Computed values

[r2SCAN+rVV10] K₄SeTe₃Zr (Pnma, No. 62): mass density = 3.28 g cm⁻³, signed distance to the hull of all other phases (positive above) = 25 meV per atom, cohesive energy E_c = 3.49 eV atom⁻¹
[DFT (r2SCAN)] rhombohedral yttrium oxide fluoride: mass density = 5.23 g cm⁻³, signed distance to the hull of all other phases (positive above) = -28 meV per atom, cohesive energy E_c = 6.82 eV atom⁻¹ [experimental value: density = 5.23 g/cm³ (rhombohedral, powder, X-ray density, X-ray diffraction)]
[r2SCAN+rVV10] ZnAl2SiP4 (Pmn21): mass density = 2.87 g cm⁻³, signed distance to the hull of all other phases (positive above) = 12 meV per atom, cohesive energy E_c = 4.07 eV atom⁻¹
[r2SCAN+rVV10] manganese monoselenide (P4/nmm, No. 129): mass density = 4.80 g cm⁻³, cohesive energy E_c = 3.96 eV atom⁻¹ [experimental value: MnSe (Fm-3m): density = 5.59 g/cm³, cohesive energy = 680 kJ/mol, or 3.52 eV per atom (heats of formation)]
[r2SCAN+rVV10] CoH₆ISr₂ (R3̄m, No. 166): mass density = 4.04 g cm⁻³, signed distance to the hull of all other phases (positive above) = -89 meV per atom, cohesive energy E_c = 3.21 eV atom⁻¹
[DFT (r2SCAN)] BiHg₃Pb₂Sr₃ (P3m1, No. 156): mass density = 8.64 g cm⁻³, cohesive energy E_c = 2.22 eV atom⁻¹, total density of states (TDOS) at E_F = 0.48 per eV per atom
[DFT (r2SCAN)] N₂ZnZr (P6₃/mmc, No. 194): mass density = 5.44 g cm⁻³, signed distance to the hull of all other phases (positive above) = 100 meV per atom
[DFT (r2SCAN)] B₂CCeIr₂ (I4/mmm, No. 139): mass density = 12.15 g cm⁻³, signed distance to the hull of all other phases (positive above) = 3 meV per atom, cohesive energy E_c = 7.05 eV atom⁻¹, total density of states (TDOS) at E_F = 0.31 per eV per atom
[optB86b-vdW] NH3F8 (R3m): mass density = 1.90 g cm⁻³, signed distance to the hull of all other phases (positive above) = -27 meV per atom
[DFT (r2SCAN)] Hf₂PSc (Pnma, No. 62): mass density = 9.17 g cm⁻³, signed distance to the hull of all other phases (positive above) = 44 meV per atom, cohesive energy E_c = 5.87 eV atom⁻¹, total density of states (TDOS) at E_F = 0.40 per eV per atom
[r2SCAN+rVV10] BaGa₄O₇ (C2/c, No. 15): mass density = 4.93 g cm⁻³, signed distance to the hull of all other phases (positive above) = 45 meV per atom, cohesive energy E_c = 5.19 eV atom⁻¹
[DFT (r2SCAN)] Si₄TcTi (Cmmm, No. 65): mass density = 5.39 g cm⁻³, cohesive energy E_c = 5.39 eV atom⁻¹, total density of states (TDOS) at E_F = 0.352 per eV per atom
[DFT (r2SCAN)] Be₂Si₂TiV (P3̄m1, No. 164): mass density = 4.01 g cm⁻³, signed distance to the hull of all other phases (positive above) = 136 meV per atom, cohesive energy E_c = 4.76 eV atom⁻¹, total density of states (TDOS) at E_F = 0.42 per eV per atom
[DFT (r2SCAN)] Dy₄Ge₃S₉Se₃ (R3c, No. 161): mass density = 5.49 g cm⁻³, signed distance to the hull of all other phases (positive above) = 42 meV per atom
[DFT (r2SCAN)] NaP₂S₆Sb (Pc, No. 7): mass density = 2.84 g cm⁻³, signed distance to the hull of all other phases (positive above) = 28 meV per atom, cohesive energy E_c = 3.31 eV atom⁻¹
[DFT (PBEsol)] As₂C₂TcTi₃ (P3m1, No. 156): mass density = 6.74 g cm⁻³, total density of states (TDOS) at E_F = 0.74 per eV per atom
[r2SCAN+rVV10] ScICl4 (C2/m): mass density = 3.11 g cm⁻³, signed distance to the hull of all other phases (positive above) = 60 meV per atom, cohesive energy E_c = 3.52 eV atom⁻¹
[DFT (PBEsol)] RhPdCuGa (F-43m): mass density = 10.81 g cm⁻³, total density of states (TDOS) at E_F = 0.20 per eV per atom
[DFT (r2SCAN)] K2Ag2Cd (R-3m): mass density = 3.37 g cm⁻³, signed distance to the hull of all other phases (positive above) = 10 meV per atom, cohesive energy E_c = 1.73 eV atom⁻¹, total density of states (TDOS) at E_F = 0.46 per eV per atom
[r2SCAN+rVV10] As₂Ge₄Te₇ (R3̄m, No. 166): mass density = 6.30 g cm⁻³, cohesive energy E_c = 3.08 eV atom⁻¹ [experimental value: density = 6.3 g/cm³ (trigonal, X-ray density)]
[DFT (r2SCAN)] Cu₃HPd (Pm3̄m, No. 221): mass density = 9.55 g cm⁻³, signed distance to the hull of all other phases (positive above) = 110 meV per atom, cohesive energy E_c = 3.60 eV atom⁻¹, total density of states (TDOS) at E_F = 0.28 per eV per atom
[DFT (r2SCAN)] Bi₂Se₄Sn (R3m, No. 160): mass density = 6.60 g cm⁻³, signed distance to the hull of all other phases (positive above) = 29 meV per atom, cohesive energy E_c = 2.97 eV atom⁻¹
[r2SCAN+rVV10] dipotassium monoxide (P3̄m1, No. 164): mass density = 2.19 g cm⁻³, cohesive energy E_c = 2.67 eV atom⁻¹ [experimental value: K2O (Fm-3m): cohesive energy = 2.72 eV per atom (heats of formation); K2O (phase not stated): density = 2.32 g/cm³ (293 K, cubic)]
[DFT (r2SCAN)] BrGe₂I₇Li₄ (Pm, No. 6), non-spin-polarized: mass density = 4.32 g cm⁻³, cohesive energy E_c = 2.66 eV atom⁻¹